formula & system & theory & remark & result \\
\hline
reaction Mo(N(CH3)2)2* + O* → Mo(CH3NCH2)(N(CH3)2)* + OH* on Mo(110) & - & rev-vdW-DF2 & this method missed its lab check & E$_{TS}$ − E$_{IS}$, with the reactants adsorbed separately as the initial state 1.53 eV \\
amorphous InGaZnO4 of low density (5.53 g/cm³) & Ga atom (bonded to 4 O; 3.99 Å from the defect) at interstitial H (charge -1; as a hydroxyl; nearest metals In at 2.5 Å, In at 2.7 Å, Zn at 2.7 Å, In at 2.7 Å and In at 2.9 Å) & r2SCAN & not checked against measurements; a learned potential made the glass; metals trap two of the electrons, and in HSE06 such forms are almost never as stable as charge +1; includes a lasting rearrangement of the glass; without the cell's charged background, about 0.2 eV higher per unit of positive charge; with the core hole its sign may differ & Ga 1s binding energy shift in the initial-state approximation, relative to the Ga mean in the pristine film 0.28 eV; initial-state contribution to the Ga 1s binding energy shift, referenced to the same atom with no defect present 0.01 eV \\